Simulation summary

When tetragonal HfTiSn4 intermetallic [I422] is calculated with hybrid DFT (HSE06) (remark: doubtful: the cell and its end members may not have kept one structure), the energy of mixing from HfSn2 and TiSn2 in the I4/mcm structure is 7.644 meV/atom.